Crystal; Symmetry; System; Theory; Result; measured
indium(III) arsenide (InAs); -; -; DFT-PBEsol; "a-axis length 6.090 Å; density 5.579 g/cm3; mean distance to the closest neighbouring atom 2.637 Å; mean separation ⟨d⟩ between arsenic and its 4 closest neighbors 2.637 Å"; a = 6.058 Å (cubic), density 5.67 g/cm³
rhombohedral aluminium carbide; -; external pressure of 4 GPa; DFT-PBEsol; "a-axis length 3.312 Å; cell length c 24.78 Å; density 3.046 g/cm3; mean distance to the closest neighbouring atom 1.951 Å; shortest center-to-vertex distance in the Al coordination polyhedron 1.905 Å; d_max from Al to its first coordination shell 2.152 Å"; "Al4C3 (D7_1 type, R-3m) at ambient pressure: a = 3.33, c = 24.98 Å; Al4C3 (hexagonal, R-3m) at ambient pressure: density 2.95 g/cm³ (298 K)"
CsCl-type RuGa; -; external pressure of 3 GPa; DFT-PBEsol; "a-axis length 2.977 Å; density 10.75 g/cm3; mean distance to the closest neighbouring atom 2.578 Å; shortest center-to-vertex distance in the Ru coordination polyhedron 2.578 Å; d_max from Ru to its first coordination shell 2.578 Å; ΔV/V_0 -1.282 %"; RuGa (CsCl type, Pm-3m) at ambient pressure: a = 3.01 Å
NaInSe2; R-3m, No. 166; under biaxial strain of -2.4% in the (0001) plane; DFT-PBEsol; "a-axis length 3.874 Å; cell length c 21.22 Å; density 5.342 g/cm3; mean distance to the closest neighbouring atom 2.795 Å; shortest center-to-vertex distance in the Na coordination polyhedron 2.977 Å; d_max from Na to its first coordination shell 2.977 Å"; unstrained NaInSe2 (CsCl2I type, R-3m): a = 3.972, c = 20.89 Å